Simulation summary

r2SCAN+rVV10 run on monoclinic barium bismuth oxide Ba3BiO5 [C2] finished: crystallographic density Dx = 6.63 g/cm^3, signed distance to the hull of all other phases (positive above) = 40 meV atom⁻¹, cohesion energy = 4.96 eV/atom
r2SCAN run on cubic platinum silicide PtSi2 [Fm-3m] finished: crystallographic density Dx = 8.71 g/cm^3, signed distance to the hull of all other phases (positive above) = 31 meV atom⁻¹, cohesion energy = 5.43 eV/atom, DOS at the Fermi level = 0.25 per eV per atom
r2SCAN run on orthorhombic ZnGeN2 [Pmc21] finished: crystallographic density Dx = 6.09 g/cm^3, cohesion energy = 4.04 eV/atom
r2SCAN+rVV10 run on Ni25Bi15S16 [Pm] finished: crystallographic density Dx = 8.45 g/cm^3, cohesion energy = 4.06 eV/atom, DOS at the Fermi level = 0.34 per eV per atom
r2SCAN+rVV10 run on triclinic Sn2HfY2Pb6Te13 [P-1] finished: crystallographic density Dx = 7.01 g/cm^3, signed distance to the hull of all other phases (positive above) = 42 meV atom⁻¹, cohesion energy = 3.78 eV/atom
r2SCAN run on cubic scandium molybdenum oxide Sc2Mo3O12 [Ia-3d] finished: crystallographic density Dx = 3.34 g/cm^3, signed distance to the hull of all other phases (positive above) = 51 meV atom⁻¹, cohesion energy = 6.07 eV/atom
r2SCAN run on monoclinic Sc8Si4S5 [C2/m] finished: crystallographic density Dx = 2.93 g/cm^3, cohesion energy = 5.28 eV/atom, DOS at the Fermi level = 0.546 per eV per atom
r2SCAN run on KLaSiO4 [Pnma] finished: crystallographic density Dx = 4.62 g/cm^3, signed distance to the hull of all other phases (positive above) = -32 meV atom⁻¹, cohesion energy = 6.15 eV/atom
r2SCAN run on monoclinic ZnMgSi2N4 [Pc] finished: crystallographic density Dx = 4.02 g/cm^3, signed distance to the hull of all other phases (positive above) = -3 meV atom⁻¹, cohesion energy = 5.13 eV/atom
r2SCAN+rVV10 run on 2H β-GaSe finished: crystallographic density Dx = 5.02 g/cm^3, signed distance to the hull of all other phases (positive above) = -90 meV atom⁻¹, cohesion energy = 3.54 eV/atom [experiment: density 5.03 g/cm³ (hexagonal)]
r2SCAN run on orthorhombic Co14Er6CaBaSi14 [Pmma] finished: crystallographic density Dx = 7.11 g/cm^3, signed distance to the hull of all other phases (positive above) = 7 meV atom⁻¹, DOS at the Fermi level = 0.40 per eV per atom
r2SCAN run on orthorhombic Sn2Pd2SmPr3O14 [Pmm2] finished: crystallographic density Dx = 7.11 g/cm^3, signed distance to the hull of all other phases (positive above) = 8 meV atom⁻¹